DFT results

NiSi, (001) film, about 8 Å thick by revPBE → mean density of states in a window of roughly ±0.2 eV centred on E_F 0.526 states/eV per atom
Ta2PdS6 (C2/m), sheet, 1 layer by rev-vdW-DF2 → mean density of states in a window of roughly ±0.2 eV centred on E_F 0.158 states/eV per atom